Simulation summary

Formula & Symmetry & System & Theory & Minimum optical phonon frequency ω_min at the Γ point (imaginary modes negative) [cm-1] \\
\hline
2H graphite (C) & - & ε_biax = -0.8% in the (0001) plane & GFN1-xTB (tight binding) & 22.97 \\
PbCaV2O6 & P4/mmm & - & SevenNet-0 (machine-learned potential) & -79.50 \\
Al4P3As & Amm2 & - & GFN1-xTB (tight binding) & 68.91 \\
MgCdTe2 & P4/mmm & -1.5% axial strain along [001] at fixed cross-section & r²SCAN & 30.34 \\